First-principles data

gas-phase reaction CoCp(CO)2 + SiH(OSiH3)3 → CoH(CO)2 + Si(OSiH3)3(cyclo[CHCHCHCHCH]), second reactant: a molecular model of a hydride; surface modeled: silica / ωB97X-D3(BJ) / newly formed Co–H bond distance in product 1: 1.58 Å / Mayer bond order between the newly bonded Co and H atoms in the first product: 0.88 / q_Hirshfeld(Co) in product 1: 0.10 e / new Si–C bond length in the second product: 1.87 Å / Mayer bond order of the new Si-C bond in the second product: 0.98 / partial atomic charge (Hirshfeld) of the reaction-center Si in product 2: 0.56 e